Calculated properties

A (021)-oriented surface of La4SbO4I (space group Cmmm, No. 65) was studied in r2SCAN+D4, where its surface energy equals 0.9 J/m2.